## cubic ZrTaMo₂ in Fm3̄m, cubic, in the ZrTaNb₂ lattice
PBEsol+DMFT results
theoretical bandgap: 0.0 eV

## orthorhombic CN₆O in Pnma, orthorhombic
r2SCAN+D3(BJ) results
maximum first-shell bond length around nitrogen: 1.399 Å

## orthorhombic Sc₃Se₂S in Immm, orthorhombic, +1% uniaxial strain parallel to [001]
DFT (LDA) results
DOS within ~0.2 eV of E_F: 0.505 states/eV per atom
E_strain: 0.586 meV per atom
uniaxial stress (+ tensile, − compressive): 1.045 GPa

## tetragonal ZrNbBi in I4/mmm, tetragonal
optB88-vdW results
ΔE_f: -0.2 eV/atom

## tetragonal Al₃NAs₂ in I4̄m2, tetragonal, biaxially strained by +4.5% in the (001) plane, cell otherwise fixed
hybrid DFT (HSE06) results
theoretical direct gap E_g,dir: 1.143 eV

## La2InSi in Fm-3m, on the lattice of La2InGa
WC results
DOS within ~0.2 eV of E_F: 0.881 states/eV per atom
average Fermi velocity: 3.868 10⁵ m/s

## monoclinic Ga₂AlInN₂As₂ in Pm, monoclinic
hybrid DFT (HSE06) results
volume: 17 Å³/atom

## monoclinic MgZn₅S₂Se₂Te₂ in C2, monoclinic
optB88-vdW results
remark: doubtful: it includes the strain energy of another functional's geometry
ΔE_f: -0.8 eV/atom

## trigonal Mg₃Ir₂ZnSi₂ in P3m1, trigonal
DFT (r2SCAN) results
ρ(300 K): 10 uOhm cm

## trigonal Ru₂W₃CN₄ in P3m1, trigonal
DFT (PBEsol) results
ΔE_f: 0.0 eV/atom

## hexagonal NaNbO₂ in P6₃/mmc, hexagonal
DFT (PBEsol) results
ΔE_f: -2.4 eV/atom

## MgCd2HgS4 in I-42m, -1% biaxial strain in the (001) plane
DFT (PBEsol) results
E_strain: 0.725 meV per atom
avg. in-plane stress (+ = tension): -0.482 GPa

## V3Ge2Sn in Imm2
revTPSS results
remark: doubtful: it includes the strain energy of another functional's geometry
ΔE_f: 0.2 eV/atom

## Zn4HgTe5 in R3m
Stillinger-Weber (force field) results
remark: without LO-TO splitting
highest-frequency Γ mode without LO–TO splitting: 275 1/cm

## SnZn3Se2STe in Cm
DFT (r2SCAN) results
remark: doubtful
orientationally averaged effective hole mass (harmonic average): 0.648 m0

## tetragonal AgIn₂SbS₂ in I4̄m2, tetragonal
DFT (PBEsol) results
ΔE_f: -0.2 eV/atom